{"compound": "Cl-modified Si(100) (10.2 Cl nm⁻² added to the bare p(2×2) buckled-dimer reconstruction)", "system": "one impact of a neutral 35 eV Ar atom, normal incidence, aimed 0.1 Å from the highest Si atom, on a line passing 1.85 Å from an Cl 1.0 Å above the top and 0.10 Å from an Si at the top, slab at 0 K, depths below the host's highest atom, negative above it", "method": "r²SCAN molecular dynamics", "remark": "one trajectory, not a mean", "change in potential energy ΔU at t = 1 fs [eV]": -0.02, "change in potential energy ΔU at t = 6 fs [eV]": 0.10, "change in potential energy ΔU at t = 11 fs [eV]": 1.02, "change in potential energy ΔU at t = 16.2 fs [eV]": 4.85, "change in potential energy ΔU at t = 22 fs [eV]": 14.22, "change in potential energy ΔU at t = 26.4 fs [eV]": 20.65}
{"compound": "rearranged form of bare β-Si3N4(0001)", "system": "one impact of a neutral 25 eV O atom, incident along the normal, on a line that passes 1.78 Å from N 0.8 Å below the top and 0.46 Å from Si 1.9 Å below the top, slab at 0 K, depths below the host's highest atom, negative above it", "method": "r²SCAN molecular dynamics", "remark": "one trajectory, not a mean", "change in potential energy ΔU at t = 24.7 fs [eV]": 8.53, "change in potential energy ΔU at t = 32.2 fs [eV]": 9.64, "change in potential energy ΔU at t = 48.3 fs [eV]": 14.12, "change in potential energy ΔU at t = 71.8 fs [eV]": 13.01, "change in potential energy ΔU at t = 122.4 fs [eV]": 8.48, "change in potential energy ΔU at t = 185.6 fs [eV]": 6.07}
{"compound": "fluorinated monoclinic HfO2(-111), with 18.3 F per nm², after adding 6.1 HF per nm²", "system": "one impact of a neutral 50 eV Ar atom, incident along the normal, aimed at a point 0.1 Å from the highest Hf atom, on a line that passes 1.11 Å from F 1.6 Å above the top and 1.72 Å from F 1.2 Å above the top, slab at 0 K, depths below the host's highest atom, negative above it", "method": "r²SCAN molecular dynamics", "remark": "the total energy wasn't well conserved; one trajectory, not a mean", "change in potential energy ΔU at t = 0.8 fs [eV]": -0.02, "change in potential energy ΔU at t = 5 fs [eV]": 0.12, "change in potential energy ΔU at t = 9.2 fs [eV]": 1.55, "change in potential energy ΔU at t = 13.6 fs [eV]": 7.83, "change in potential energy ΔU at t = 18.5 fs [eV]": 11.56, "change in potential energy ΔU at t = 25.2 fs [eV]": 25.54}